DFT results

compound, case, theory, remark, 0 K thermochemical limit for the reaction [eV]
SiF(g) + e⁻ → Si(g) + F⁻(g), -, PBE0-D3(BJ)//ωB97X-D3(BJ), not checked against measurements, 2.72
formation of the Si(NH3)⁺/F⁻ ion pair in electron collisions with free SiF(NH3) molecules, -, r2SCAN-D4//ωB97X-D3(BJ), not checked against measurements, 9.15
the gas-phase dissociative electron attachment e⁻ + TeCl(NH2) → TeCl⁻ + NH2, -, ωB97M-V//ωB97X-D3(BJ), not checked against measurements, 0.03
gas-phase dissociative electron attachment e⁻ + WOCl4(OMe2) → WOCl3(OMe2)⁻ + Cl, -, ωB97M-V//ωB97X-D3(BJ), not checked against measurements; far from the other functionals; a ground state's spin is unsure, 0.68
the gas-phase dissociative ionization e⁻ + Ru(allyl)I → RuI⁺ + allyl + 2 e⁻, -, r2SCAN-D4//ωB97X-D3(BJ), not checked against measurements, 10.87
electron ionization of gaseous InCl3(CO) with neutral loss of InCl3 to leave CO⁺ and 2 free electrons, -, B2GP-PLYP-D3(BJ)//ωB97X-D3(BJ), not checked against measurements, 14.41
neutral loss of CO on electron ionization of gaseous Mo(CO)2(PH3) (products: Mo(CO)(PH3)⁺ + CO + 2 e⁻), -, ωB97M-V//ωB97X-D3(BJ), "not checked against measurements; unsure, as CCSD(T) disagrees", 7.94
fragmentation of gaseous Hf(OH)2 into Hf(OH) and OH⁻ upon electron capture, -, PBE0-D3(BJ)//ωB97X-D3(BJ), not checked against measurements, 3.88
dissociative electron attachment to gas-phase Al(OSiH3) giving SiH3O⁻ and Al, -, CCSD(T)//ωB97X-D3(BJ), not checked against measurements, 2.73
the gas-phase dissociative electron attachment e⁻ + MoCp(CO)2(NO) → Mo(CO)2(NO)⁻ + Cp, -, PBE0-D3(BJ)//ωB97X-D3(BJ), not checked against measurements, 3.28
gas-phase dissociative ionization e⁻ + SbH2(NHMe) → SbH(NHMe) + H⁺ + 2 e⁻, -, B2GP-PLYP-D3(BJ)//ωB97X-D3(BJ), not checked against measurements, 16.18
neutral Cl loss channel in DEA to gaseous CF2ClCF2Cl leaving CF2ClCF2⁻ as a loosely bound complex, "parent molecule: 1,2-dichlorotetrafluoroethane", PBE0-D3(BJ)//ωB97X-D3(BJ), not checked against measurements, 1.18
TeO2 + F⁺ + 2e⁻ channel in the electron ionization of gas-phase TeO2F, -, B2GP-PLYP-D3(BJ)//ωB97X-D3(BJ), not checked against measurements, 19.55
dissociative electron capture by gaseous InH2Br to give InH2 + Br⁻, -, r2SCAN-D4//ωB97X-D3(BJ), not checked against measurements, 0.35
gas-phase dissociative ionization e⁻ + ZnMe(NCO) → Zn(NCO)⁺ + CH3 + 2 e⁻, -, r2SCAN-D4//ωB97X-D3(BJ), not checked against measurements, 12.15
gas-phase dissociative ionization e⁻ + MoO2(OMe) → MoO2⁺ + OCH3 + 2 e⁻, -, B2GP-PLYP-D3(BJ)//ωB97X-D3(BJ), not checked against measurements; spin-contaminated, 13.15
formation of the CH2Br⁺/H⁻ ion pair in electron collisions with free CH3Br molecules, -, ωB97M-V//ωB97X-D3(BJ), not checked against measurements, 12.06
dissociative electron attachment to gas-phase SbH2(SiH3) producing SbH2⁻ and SiH3, -, ωB97M-V//ωB97X-D3(BJ), not checked against measurements, 1.15
"e + FSO3H → O + HOSFO+ + 2e (dissociative ionization, gas phase)", parent molecule: fluorosulfonic acid, PBE0-D3(BJ)//ωB97X-D3(BJ), not checked against measurements, 15.38
"gas-phase dissociative electron attachment e⁻ + 1,3-C4F6 → CF2CFCCF2 + F⁻", "parent molecule: hexafluoro-1,3-butadiene", B2GP-PLYP-D3(BJ)//ωB97X-D3(BJ), not checked against measurements, 1.22
electron ionization of gaseous Rh(CO)(NO) with neutral loss of Rh(CO) to leave NO⁺ and 2 free electrons, -, PBE0-D3(BJ)//ωB97X-D3(BJ), not checked against measurements, 11.87
the gas-phase ion-pair formation e⁻ + Hf(OMe)2 → Hf(OMe)⁺ + OCH3⁻ + e⁻, -, ωB97M-V//ωB97X-D3(BJ), not checked against measurements, 9.77
gas-phase dissociative ionization e⁻ + CuH(dmap) → Cu(dmap)⁺ + H + 2 e⁻, dmap: 1-dimethylamino-2-propoxo, r2SCAN-D4//ωB97X-D3(BJ), not checked against measurements, 9.33
formation of the MoBr(CO)4⁺/Br⁻ ion pair in electron collisions with free MoBr2(CO)4 molecules, -, B2GP-PLYP-D3(BJ)//ωB97X-D3(BJ), not checked against measurements; a ground state's spin is unsure, 7.18
gas-phase dissociative ionization e⁻ + HfF4(NHMe2) → HfF3(NHMe2) + F⁺ + 2 e⁻, -, ωB97M-V//ωB97X-D3(BJ), not checked against measurements, 24.49
the gas-phase dissociative electron attachment e⁻ + FeI → Fe⁻ + I, -, PBE0-D3(BJ)//ωB97X-D3(BJ), "not checked against measurements; includes a large, rough spin-orbit shift; a ground state's spin is unsure", 2.19
gas-phase dissociative electron attachment e⁻ + CuCp(CNMe) → Cu(CNMe) + Cp⁻, CNMe: methyl isocyanide, B2GP-PLYP-D3(BJ)//ωB97X-D3(BJ), not checked against measurements, 2.11
gas-phase dissociative electron attachment e⁻ + Al(C5Me5)Me2 → Al(C5Me5)Me + CH3⁻, -, ωB97M-V//ωB97X-D3(BJ), not checked against measurements, 3.33
dissociative electron capture by gaseous RuO2Br to give RuOBr + O⁻, -, CCSD(T)//ωB97X-D3(BJ), not checked against measurements; some of this molecule's thresholds have a large triples correction; a ground state's spin is unsure, 3.86
the gas-phase dissociative ionization e⁻ + Hf(MeCp)2Me(OMe) → Hf(MeCp)2Me + OCH3⁺ (rearranged) + 2 e⁻, -, B2GP-PLYP-D3(BJ)//ωB97X-D3(BJ), not checked against measurements, 11.91
gas-phase dissociative electron attachment e⁻ + 2-C5F8 → CF3CFCCCF3 + F⁻, parent molecule: octafluoro-2-pentyne, r2SCAN-D4//ωB97X-D3(BJ), not checked against measurements, 0.87
formation of the SnCl⁺/F⁻ ion pair in electron collisions with free SnFCl molecules, -, r2SCAN-D4//ωB97X-D3(BJ), not checked against measurements, 9.07